When Mg,W-codoped polar orthorhombic ZrO2 (Pca2₁) with 3.12% Mg and 3.12% W on the cation sites (zero external stress, one special quasi-random Zr30MgWO64 cell, domain-wall-free switching with interchange of the spacer and polar layers) is calculated with r2SCAN+rVV10 (remark: this method missed its lab check; another path to the same state is lower; real films switch at far lower fields), the forward intrinsic coercive field (maximum-slope estimate from the switching path) is 12.3 MV/cm and the E_c,int from the path's maximum slope, backward direction is 12.4 MV/cm.
When Ge,Ti-codoped polar orthorhombic ZrO2 (Pca2₁) with 3.12% Ge and 3.12% Ti on the cation sites (cell relaxed to zero stress, single Zr30GeTiO64 SQS, all units switched together through Pbcm, oxygen penetrating the cation planes) is calculated with r2SCAN+rVV10 (remark: this method missed its lab check; real films switch at far lower fields), the forward intrinsic coercive field (maximum-slope estimate from the switching path) is 14.5 MV/cm and the E_c,int from the path's maximum slope, backward direction is 14.6 MV/cm.